Calculated properties

aluminum diboride [P6/mmm], under biaxial strain of +2.25% in the (10-10) plane, other dimensions fixed by PET-OMAD-S (machine-learned potential) → E$_{strain}$ 11.89 meV per atom, average in-plane stress (tensile positive) 9.313 GPa
calcium ferrite [Cmcm], -1% uniaxial deformation along [001] by rigid-ion Morse (force field) → E$_{strain}$ 0.794 meV per atom, uniaxial stress (tension positive) -2.481 GPa
Co$_4$TiW [F-43m], uniaxial ε_[110] = -3%, ε$_⊥$ = 0 by PBE (remark: doubtful) → E$_{strain}$ 15.53 meV per atom
AlAsInP [Pmm2], -2% uniaxial deformation along [100] by PBEsol → E$_{strain}$ 2.929 meV per atom, uniaxial stress (tension positive) -1.985 GPa
Al$_5$Ni [C2/m], under biaxial strain of +4.5% in the (001) plane, other dimensions fixed by PBEsol (remark: doubtful) → E$_{strain}$ 38.92 meV per atom
Co$_3$RuSi$_8$ [R-3m], -1.2% uniaxial deformation along [1-100] by PET-OMat-S (machine-learned potential) → E$_{strain}$ 0.999 meV per atom, uniaxial stress (tension positive) -1.937 GPa
SiO2 [P6222], +2.4% shear strain between [0001] and [11-20] by CHGNet 0.3.0 (machine-learned potential) → E$_{strain}$ 0.544 meV per atom, shear stress 0.547 GPa
Ce2SnPbO6 [R3], +3% biaxial strain in the (0001) plane, other dimensions held by PBEsol → E$_{strain}$ 11.98 meV per atom, average in-plane stress (tensile positive) 3.768 GPa
GeO$_8$Si$_3$ [P-4], (001)-plane biaxial strain: +1.5% by PBEsol → E$_{strain}$ 0.878 meV per atom, average in-plane stress (tensile positive) 0.619 GPa
ErLiSe$_2$ [R-3m], (0001)-plane biaxial strain: -1.2% by MACE-MPA-0 (machine-learned potential) → E$_{strain}$ 2.293 meV per atom, average in-plane stress (tensile positive) -1.359 GPa
AgCu$_2$Ni [I-4m2], uniaxial ε_[110] = +2.4%, ε$_⊥$ = 0 by EAM (force field) → E$_{strain}$ 3.525 meV per atom, uniaxial stress (tension positive) 3.435 GPa
PdSe2O5 [C2/c], -3% biaxial strain in the (010) plane by LDA → E$_{strain}$ 7.349 meV per atom, average in-plane stress (tensile positive) -3.350 GPa
rutile titania [P4$_2$/mnm], -1% uniaxial deformation along [001] by LDA → E$_{strain}$ 1.328 meV per atom, uniaxial stress (tension positive) -4.249 GPa
Sr2TlAsI2 [P-6m2], +2.25% biaxial strain in the (0001) plane by PET-MAD-S 1.6 (machine-learned potential) → E$_{strain}$ 4.831 meV per atom, average in-plane stress (tensile positive) 0.805 GPa
O$_{10}$RuV$_2$W [Pmn2$_1$], (001)-plane biaxial strain: +1% by r2SCAN → E$_{strain}$ 1.397 meV per atom, average in-plane stress (tensile positive) 1.381 GPa
Cd2SeTe [R3m], +1% biaxial strain in the (0001) plane by bond-order (force field) → E$_{strain}$ 1.573 meV per atom, average in-plane stress (tensile positive) 0.814 GPa
defect chalcopyrite HgGa2Se4 [I-4], -2% biaxial strain in the (001) plane by PET-MAD-S 1.6 (machine-learned potential) → E$_{strain}$ 3.059 meV per atom, average in-plane stress (tensile positive) -0.960 GPa
HfZrO4 [Cmmm], -3% biaxial strain in the (001) plane by PBEsol → E$_{strain}$ 27.16 meV per atom, average in-plane stress (tensile positive) -11.58 GPa
HfWCSi [R3m], +0.8% biaxial strain in the (0001) plane by PET-MAD-S 1.6 (machine-learned potential) → E$_{strain}$ 1.693 meV per atom, average in-plane stress (tensile positive) 2.405 GPa
BaCaTi2O6 [P4/mmm], +1% uniaxial strain along [110], other dimensions held by PBEsol → E$_{strain}$ 1.058 meV per atom, uniaxial stress (tension positive) 3.287 GPa
Hf3CN2 [P2/m], +2% biaxial strain in the (100) plane by PET-OMAD-S (machine-learned potential) → E$_{strain}$ 13.80 meV per atom, average in-plane stress (tensile positive) 9.200 GPa
AsGa$_4$P$_2$Sb [I-4], (110)-plane biaxial strain: +0.8% by PET-MAD-S 1.6+D3(BJ) (machine-learned potential) → E$_{strain}$ 1.476 meV per atom, average in-plane stress (tensile positive) 1.232 GPa
GeSi$_5$Sn$_2$ [Pm], under biaxial strain of +4.5% in the (100) plane, other dimensions fixed by PBEsol → E$_{strain}$ 47.36 meV per atom, average in-plane stress (tensile positive) 6.133 GPa
Fe$_2$RbS$_3$ [Cmcm], -0.8% uniaxial deformation along [100] by MACE-MPA-0 (machine-learned potential) → E$_{strain}$ 0.199 meV per atom, uniaxial stress (tension positive) -0.360 GPa